According to SG4, ZrTa5B6 (C2/m) (biaxial ε∥ = +2%, (001) plane) has a density of states within about 0.4 eV of the Fermi level of 0.210 states/eV per atom, an energy relative to the unstrained cell of 14.30 meV/atom and a mean in-plane stress, positive in tension of 9.350 GPa.

According to LDA, 4Hc-TaSe2 (P63mc) (+0.5% biaxial strain in the (0001) plane) has a density of states within about 0.4 eV of the Fermi level of 0.687 states/eV per atom.

At the r²SCAN level, La4ZnCdAs8 (I-42m) (+0.5% uniaxial strain along [100]) shows a density of states within about 0.4 eV of the Fermi level of 0.232 states/eV per atom, an energy relative to the unstrained cell of 0.244 meV/atom and a uniaxial stress, positive in tension of 0.612 GPa.

At the rev-vdW-DF2 level, LuSe5 (Cmcm) (constrained to the ScSe5 lattice) shows a density of states within about 0.4 eV of the Fermi level of 0.372 states/eV per atom.